Computed values

When neutral Cu on the Ni site (CuNi) in L21 Ni2CuSb (32-atom cell, from the pure elements) is calculated with r2SCAN+rVV10, the formation energy is 0.55 eV.